1. wurtzite GaN co-doped with Ca (8.33% of cation sites) and Hf (8.33% of cation sites), (0001) layer biaxially strained by 0%, one Ga$_{40}$Ca$_4$Hf$_4$N$_{48}$ quasirandom cell, no configurational averaging: r2SCAN+rVV10 (remark: this method missed its lab check) ε∞ (E ⊥ c) 5.64, high-frequency dielectric constant parallel to the c axis 5.82